Formula  System  Method  Remark  Initial-state In 1s binding-energy shift (relative to its element's mean in the defect-free film) [eV]  Initial-state In 1s binding-energy shift (relative to the same atom without the defect) [eV]
amorphous InGaZnO$_4$ quenched at 3 K/ps  In atom (bonded to 5 O and 1 H; to 6 O without the defect; 2.01 Å from the defect) at interstitial H (charge -1; as H on metal; nearest metals Zn at 1.8 Å, In at 2.0 Å, In at 2.4 Å, Ga at 2.7 Å and Ga at 2.7 Å)  DFT (r2SCAN)  not checked against measurements; a learned potential made the glass; usually not the lowest form at this charge; without the cell's charged background, about 0.2 eV higher per unit of positive charge; with the core hole its sign may differ  0.07  -0.31